Calculated properties

Calculations on an isolated slab with 8 metal-atom layers built from bulk ferroelectric Pca21 Hf0.5Zr0.5O2 in the (011) orientation (polar axis along c, alternating Hf and Zr planes, 4 H2O adsorbed on each surface and 1 H⁺ transferred from the positive to the negative surface per 37 Å² cell) with one-shot HSE06 on r²SCAN+rVV10 orbitals and geometries (remark: not checked against measurements; rough, as the bare film leaves this phase) yield an energy change from the bare film (per cell, taking up H2O, negative if favorable) of -7.324 eV.
Calculations on the 5-cation-layer free-standing (111) slab of cubic P-43m HfO2 (F substituted for O at 2 F per O, 2 O replaced per 44 Å² on each face) with PBEsol on r²SCAN+rVV10 geometries (remark: not checked against measurements; the film left that phase as it relaxed, and what it became depends on the search; the bare film was held to its symmetry) yield an energy change from the bare film (per O replaced by 2 F, taking up HF and giving off H2O, negative if favorable) of -2.150 eV.
Calculations on a free-standing (001) film of 6 cation layers cut from polar orthorhombic (Pca21) ZrO2 (polar axis c, with 1 × (O replaced by N on the positive face and O replaced by F on the negative face) per 27 Å² cell) with LDA on r²SCAN+rVV10 geometries (remark: not checked against measurements; rough, as the bare film leaves this phase) yield an energy change from the bare film (per pair of charges put on the faces, taking up HF and NH3 and giving off H2O, negative if favorable) of 1.066 eV.